Si, Mg_Si, defect charge of -2 / PBEsol / nearest-neighbor Mg–Si distance (4 Si atoms): 2.48 Å / radial force constant k_r between Mg and each of its 4 nearest Si neighbours: 6.3 eV/Å²
zinc-blende GeSi (F-43m), interstitial Mg, ordered model, charge +2 / r²SCAN / nearest-neighbor Mg–Si distance (4 Si atoms): 2.55 Å / radial force constant k_r between Mg and each of its 4 nearest Si neighbours: 4.6 eV/Å² / nearest-neighbor Mg–Ge distance (6 Ge atoms): 2.84 Å / radial force constant k_r between Mg and each of its 6 nearest Ge neighbours: 1.8 eV/Å²